First-principles data

| Compound | System | Theory | Remark | Result |
|---|---|---|---|---|
| elementary step *MoO(N(CH₃)₂) → *MoO + *N(CH₃)₂ on the (111) surface of molybdenum | - | harmonic transition-state theory on RPBE//rev-vdW-DF2 | - | log10 of the forward rate constant in s⁻¹ (200 °C) 8.8; log10 of the forward rate constant in s⁻¹ (300 °C) 9.6; log10 of the forward rate constant in s⁻¹ (400 °C) 10.2; log10 of the backward rate constant in s⁻¹ (300 °C, per site at unit coverages) 12.0 |
| elementary step *BO → *B + *O on Ru(101̄5) | - | harmonic transition-state theory on RPBE//rev-vdW-DF2 | the barrier may be too low, as DFT didn't follow the whole path | log10 of the forward rate constant in s⁻¹ (200 °C) -4.5; log10 of the forward rate constant in s⁻¹ (300 °C) -1.5; log10 of the forward rate constant in s⁻¹ (400 °C) 0.6; log10 of the backward rate constant in s⁻¹ (300 °C, per site at unit coverages) 2.4 |
| the reaction Rh(acac)2* + O* → Rh(CH3C(O)CHC(CH2)O)(acac)* + OH* on Rh(111) | acac: acetylacetonate | harmonic transition-state theory on r2SCAN+rVV10//rev-vdW-DF2 | the same calculation in rev-vdW-DF2 missed its lab check on barriers; the slab's lower magnetic state isn't used | log10 of the forward rate constant in s⁻¹ (200 °C, per site at unit coverages) 3.6; log10 of the forward rate constant in s⁻¹ (300 °C, per site at unit coverages) 5.3; log10 of the forward rate constant in s⁻¹ (400 °C, per site at unit coverages) 6.4; log10 of the backward rate constant in s⁻¹ (300 °C, per site at unit coverages) 2.6 |
| SiClF₃_ads → SiF₃_ads + Cl_ads on silicon-terminated tetragonal MoSi₂(112) | - | harmonic transition-state theory on rev-vdW-DF2 | this method missed its lab check on barriers | log10 of the forward rate constant in s⁻¹ (200 °C) 6.0; log10 of the forward rate constant in s⁻¹ (300 °C) 7.0; log10 of the forward rate constant in s⁻¹ (400 °C) 7.7; log10 of the backward rate constant in s⁻¹ (300 °C, per site at unit coverages) -3.3; log10 of the reaction probability per collision from the gas (300 °C) -6.5 |
| reaction Ir(cyclo[CH2CHCHCHCHCH])(EtCp)* → Ir(EtCp)* + cyclo[CH2CHCHCHCHCH]* on Ir(211) | - | harmonic transition-state theory on RPBE//rev-vdW-DF2 | close to its periodic image, so may depend on the cell's size; an earlier saddle may be higher | log10 of the forward rate constant in s⁻¹ (200 °C) 11.7; log10 of the forward rate constant in s⁻¹ (300 °C) 11.9; log10 of the forward rate constant in s⁻¹ (400 °C) 12.0; log10 of the backward rate constant in s⁻¹ (300 °C, per site at unit coverages) 4.6 |
| the reaction AlHCl2* → AlHCl* + Cl* on Al-terminated θ-CuAl2(001) | - | harmonic transition-state theory on rev-vdW-DF2 | this method missed its lab check on barriers | log10 of the forward rate constant in s⁻¹ (200 °C) 10.3; log10 of the forward rate constant in s⁻¹ (300 °C) 10.7; log10 of the forward rate constant in s⁻¹ (400 °C) 11.0; log10 of the backward rate constant in s⁻¹ (300 °C, per site at unit coverages) 10.8; log10 of the reaction probability per collision from the gas (300 °C) 0.0 |
| SiClCH₃ dissociation into CH₃ and SiCl on the Ni-terminated (100) surface of δ-Ni₂Si (lattice axes b < a < c) | - | harmonic transition-state theory on optB88-vdW//rev-vdW-DF2 | the same calculation in rev-vdW-DF2 missed its lab check on barriers | log10 of the forward rate constant in s⁻¹ (200 °C) 4.4; log10 of the forward rate constant in s⁻¹ (300 °C) 5.8; log10 of the forward rate constant in s⁻¹ (400 °C) 6.9; log10 of the backward rate constant in s⁻¹ (300 °C, per site at unit coverages) 9.4 |
| CHCN* → CH* + CN* on Co(0001) | - | harmonic transition-state theory on optB88-vdW//rev-vdW-DF2 | the same calculation in rev-vdW-DF2 missed its lab check on barriers | log10 of the forward rate constant in s⁻¹ (200 °C) 6.4; log10 of the forward rate constant in s⁻¹ (300 °C) 7.5; log10 of the forward rate constant in s⁻¹ (400 °C) 8.2; log10 of the backward rate constant in s⁻¹ (300 °C, per site at unit coverages) 4.0 |
| cleavage of CH₂NH* into CH₂* and NH* on γ-TiAl(110) terminated by Al | - | harmonic transition-state theory on RPBE//rev-vdW-DF2 | - | log10 of the forward rate constant in s⁻¹ (200 °C) 6.4; log10 of the forward rate constant in s⁻¹ (300 °C) 7.6; log10 of the forward rate constant in s⁻¹ (400 °C) 8.5; log10 of the backward rate constant in s⁻¹ (300 °C, per site at unit coverages) -4.6; log10 of the reaction probability per collision from the gas (300 °C) -4.3 |
| breakup of surface-bound TiNBr into an adsorbed TiN fragment and one bromine adatom on the nitrogen/titanium-terminated (100) face of TiN | - | harmonic transition-state theory on r2SCAN+rVV10//rev-vdW-DF2 | the same calculation in rev-vdW-DF2 missed its lab check on barriers | log10 of the forward rate constant in s⁻¹ (200 °C) -0.8; log10 of the forward rate constant in s⁻¹ (300 °C) 1.5; log10 of the forward rate constant in s⁻¹ (400 °C) 3.1; log10 of the backward rate constant in s⁻¹ (300 °C, per site at unit coverages) 11.8 |